First-principles data

antiparallel bilayer of InSe with its upper layer shifted 7/12 of the cell's long diagonal from AbbA AccA stacking, sites lettered from the bottom, anions in capitals, AbbA BaaB is at 1/3
functional: r²SCAN+rVV10
remark: not checked against measurements
energy relative to AbbA BaaB stacking: 11.52 meV per unit cell
d_int (distance between the layers' facing atomic planes): 3.190 Å

a 3-layer stack of GaS in AbbA BccB CaaC stacking, sites lettered from the bottom, anions in capitals
functional: LDA
remark: not checked against measurements
valence band edge E_v relative to the vacuum above the top surface: -5.915 eV
conduction-band minimum (CBM) measured from the upper-surface vacuum level: -4.193 eV

bare Mo(110), inhibitor layer of 2,2,6,6-tetramethyl-3,5-heptanedione (enol) (bound by Hthd → C11H19O2* + ½ H2), 1.54 nm² cell
functional: rev-vdW-DF2//r²SCAN+rVV10
remark: r2SCAN+rVV10 missed its lab check on layers' densities and losses
reaction energy per additional molecule on increasing the coverage from 0 to 0.7 nm⁻²: -3.44 eV
reaction energy per additional molecule on increasing the coverage from 0.7 to 1.3 nm⁻²: -3.42 eV
reaction energy per additional molecule on increasing the coverage from 1.3 to 2 nm⁻²: -1.33 eV

aqueous-phase oxidation of the Ge-H bond in the GeH(GeH3)2-H cluster model of Ge by the HO2⁻ anion, 1 further explicit water, etchant at 1 mol/L, one-step oxidation
functional: PBE0-D3(BJ)/SMD//B3LYP-D4
remark: this method missed its lab check; with so few waters the separated reactants lie too high, so the etchant seems too reactive
ΔG of the reactant complex vs. separated reactants (25 °C): 29.1 kJ mol⁻¹
Gibbs free energy of the transition state (Ge–O and H–O formation, Ge–H and O–O cleavage) relative to the separated reactants at 25 °C: 107.2 kJ mol⁻¹
G(product complex) − G(separated reactants) at 25 °C: -334.7 kJ mol⁻¹

wurtzite-type GaN with yttrium substituted on 8.33% of the cation sites, (0001) film, in-plane biaxial strain +3%, a single quasi-random Ga44Y4N48 configuration
functional: r²SCAN
remark: not checked against measurements
thickness coupling coefficient kt²: 6.5 %

amorphous Si3N4, surface groups: 4.3 NH2/nm² + 4.3 NH/nm², reaction N-H* + Ru(EtCp)2 → N-Ru(EtCp)* + EtCpH (Ru(EtCp)2 = bis(ethylcyclopentadienyl)ruthenium) at a full inhibitor layer of 2,2,6,6-tetramethyl-3,5-heptanedione (enol) (bound by Hthd + NH2* → C11H19O2* + NH3; 1.7 per nm²), less one molecule per cell,, in-plane cell area 1.16 nm²
functional: HSE06-D3(BJ)//r²SCAN+rVV10
remark: not checked against measurements; crowded by its periodic images; its edge-sharing tetrahedra may be unusually reactive; one patch of a glass that a learned potential made; the reference layer relaxed to a lower form; the slab has a lower form
transition-state energy relative to the adsorbed state: 2.72 eV

a-SiO2 surface model carrying 1.4 free OH per square nanometre, one impact of a neutral 25 eV Ar atom, incident along the normal, on a line that passes 1.52 Å from O 3.6 Å below the top and 1.12 Å from O 6.3 Å below the top, slab at 0 K, depths below the host's highest atom, negative above it
functional: r²SCAN molecular dynamics
remark: the total energy wasn't well conserved; one trajectory, not a mean; a learned potential made the glass
total kinetic energy of the slab atoms after 1.2 fs: 0.00 eV
total kinetic energy of the slab atoms after 7.1 fs: 0.00 eV
total kinetic energy of the slab atoms after 13 fs: 0.01 eV
total kinetic energy of the slab atoms after 19 fs: 0.01 eV
total kinetic energy of the slab atoms after 24.9 fs: 0.03 eV
total kinetic energy of the slab atoms after 31 fs: 0.18 eV

reaction Al(CH3CH(CH2)CH3)3I* → Al(CH3CH(CH2)CH3)2I* + CH3CH(CH2)CH3* on Al-terminated γ-TiAl(110)
functional: harmonic transition-state theory on r²SCAN+rVV10//rev-vdW-DF2
remark: the same calculation in rev-vdW-DF2 missed its lab check on barriers; the slab's lower magnetic state isn't used
decadic logarithm of the forward rate coefficient in s⁻¹ at 200 °C: 6.5
decadic logarithm of the forward rate coefficient in s⁻¹ at 300 °C: 7.5
decadic logarithm of the forward rate coefficient in s⁻¹ at 400 °C: 8.2
log10(k_rev/s⁻¹) at 300 °C, per site at unit coverages: 4.4

reaction [Ru(C3H2O4)(H2O)4]⁺ + C3H2O4²⁻ ⇌ [Ru(C3H2O4)2(H2O)2]⁻ + 2 H2O in aqueous solution, ligand, in any protonation state: malonate
functional: ωB97M-V/SMD//B3LYP-D4 with 12 explicit outer waters
remark: this method missed its lab check; the method's mean absolute error on like measurements is 1.8 log units
log10 of the stability constant at 25 °C: 6.4
standard free energy of reaction (ΔG°_r, 25 °C): -36.3 kJ mol⁻¹

a-Ga2O3, O atom (bonded to 3 Ga at 1.87 to 2.02 Å), pristine, quenched model 1
functional: r²SCAN
remark: such values missed their lab check; a learned potential made the glass
C_Q(¹⁷O): 4.33 MHz
quadrupole asymmetry parameter η: 0.35

amorphous In-Ga-Zn oxide (In:Ga:Zn = 1:3:2), In atom (bonded to 5 O at 2.06 to 2.32 Å), defect-free, quenched sample 1
functional: HSE06 on r²SCAN geometries
remark: such values missed their lab check, which had only other elements; a learned potential made the glass
C_Q(¹¹⁵In): 422 MHz

C2H5(ads) → CH3CH(ads) + H(ads) on Si-terminated TaSi2(10-12)
functional: rev-vdW-DF2
C-H bond length in the transition state (breaking bond): 1.75 Å
abs(ν_imag) at the TS, rigid slab: 916 cm⁻¹
q_Bader(ads) at the TS: -1.06 e
change in forward activation energy on including zero-point energy: -0.14 eV